DFT results

Crystal	Space group	Method	Bulk modulus [GPa]
InGa5BAs7	R3m	PET-OMAD-S+D3(BJ) (machine-learned potential)	73